Calculated properties

We ran r²SCAN on hafnium iridium silicide (Hf2Ir3Si) (R-3m, #166) and found that its magnitude of e²qQ/h at the Ir site is 297 MHz and its highest pure quadrupole resonance frequency of iridium is 155 MHz.
We ran r²SCAN with HSE06 band edges on a Ti self-interstitial (Ti_i) in baddeleyite TiO2 (at the allowed chemical potentials that minimize its formation energy) (remark: further charges may be stable) and found that its ΔH_f (E_F = E_VBM + E_g/2) is 0.29 eV.
We ran r²SCAN on intermetallic IrPtZn6 (Fmmm, #69) and found that its EFG V_zz (Ir) is 13.5 ×10²¹ V/m², its Ir quadrupolar asymmetry parameter η_Q is 0.84, its magnitude of e²qQ/h at the Ir site is 266 MHz, its highest pure quadrupole resonance frequency of iridium is 148 MHz, its EFG V_zz (Pt) is -20.8 ×10²¹ V/m² and its Pt quadrupolar asymmetry parameter η_Q is 0.56.
We ran r²SCAN+U on Eu2(CN2)Br2 (C2/m) and found that its spin wave stiffness parameter D_sw is 2.8 meV Å² and its magnetic exchange stiffness (A_ex) is 0.10 pJ/m.
When In0.125Al0.25Ga0.625N/In0.125Al0.375Ga0.5N on GaN(10−10) is calculated with HSE06 with spin–orbit coupling (remark: this method failed a lab check: barrier for holes), the valence-band offset (In0.125Al0.25Ga0.625N minus In0.125Al0.375Ga0.5N) is 0.092 eV.
When 197Au Mössbauer spectroscopy of strontium platinum gold germanide (Sr3Pt2Au2Ge4) (Immm, #71) is calculated with r²SCAN, the quadrupole splitting (QS) at the Au site is 3.87 mm/s, the EFG V_zz (Au) is 35.9 ×10²¹ V/m² and the Au quadrupolar asymmetry parameter η_Q is 0.31.
When cadmium palladium oxide (CdPd3O4) (Pm-3n, #223) is calculated with HSE06 with spin–orbit coupling, the intrinsic conductivity per unit relaxation time (σ/τ) at room temperature is 0.0052 ×10¹⁸ per Ω m s, the intrinsic conductivity per unit relaxation time (σ/τ) at T = 600 K is 0.28 ×10¹⁸ per Ω m s and the intrinsic conductivity per unit relaxation time (σ/τ) at T = 900 K is 1.4 ×10¹⁸ per Ω m s.
We ran r²SCAN on intermetallic La2IrSn2 (C2/m, #12) and found that its EFG V_zz (Ir) is 15.5 ×10²¹ V/m², its Ir quadrupolar asymmetry parameter η_Q is 0.12, its magnitude of e²qQ/h at the Ir site is 306 MHz and its highest pure quadrupole resonance frequency of iridium is 154 MHz.
When interstitial Hg in MgHgO2 (R-3m) is calculated with r²SCAN with HSE06 band edges, the (+1/+2) defect level below the bottom of the conduction band is 1.09 eV and the (−1/0) defect level below the bottom of the conduction band is 0.35 eV.
When intermetallic MnRh6Ga5 (Cmmm, #65) is calculated with r²SCAN with spin–orbit coupling, the orbital magnetic moment of manganese with spins along c is 0.019 μ_B and the Mn orbital moment for magnetization along the b axis is 0.018 μ_B.
When intermetallic Sc3Ag3Au2 (P-62m, #189) is calculated with r²SCAN, the EFG V_zz (Au) is 20.4 ×10²¹ V/m², the Au quadrupolar asymmetry parameter η_Q is 0.00, the magnitude of e²qQ/h at the Au site is 269 MHz and the highest pure quadrupole resonance frequency of gold is 135 MHz.
When ZnIn2SeS3 (P1, #1) is calculated with r²SCAN+rVV10, the root-mean-square displacement of zinc atoms along a at 298 K is 0.115 Å, the square root of the b-axis mean-square displacement of Zn at 298 K is 0.117 Å, the rms thermal displacement of Zn atoms parallel to c at 298 K is 0.117 Å, the root-mean-square displacement of indium atoms along a at 298 K is 0.115 Å, the square root of the b-axis mean-square displacement of In at 298 K is 0.114 Å and the rms thermal displacement of In atoms parallel to c at 298 K is 0.109 Å.